DFT results

- polar o-phase (Pca21) Hf0.5Zr0.5O2 (100) film with 6 layers of metal ions and vacuum on both sides, unpassivated surfaces, 1×2 in-plane supercell, polar direction c, Hf and Zr ordered in alternate layers: r2SCAN+rVV10 (remark: not checked against measurements) surface stress f_xx (x along the 5.04 Å cell edge, tensile > 0) 1.04 N/m, surface stress f_⊥ (perpendicular to the 5.04 Å cell edge, positive for tension) 0.92 N/m, magnitude of the surface shear stress along the 5.04 Å cell edge 5.66 N/m